β-Si3N4(0001) surface terminated with 6.0 NH2 and 6.0 NH per nm², band of the bend of NH bonded to two Si (the higher in wavenumber of 2 such; 2 modes per cell) at the reacting site before the step N-H* + MoF6 → N-MoF5* + HF, 1.5 nm² cell; r2SCAN+rVV10 (remark: not checked against measurements); IIR per cell (E ⊥ surface): 25 km/mol